Simulation summary

crystal, space group, system, theory, result
trigonal WPbS2Se2, "P3m1, No. 156", -, r2SCAN+rVV10, density of states N(E) averaged over approximately E_F ± 0.2 eV 0.334 states/eV per atom
orthorhombic LaPtPd2Ga2, "Cmmm, No. 65", (010)-plane biaxial strain: -2.4%, GGA-PBEsol, density of states N(E) averaged over approximately E_F ± 0.2 eV 0.477 states/eV per atom; strain energy per atom 18.25 meV/atom; average in-plane stress (tensile positive) -7.028 GPa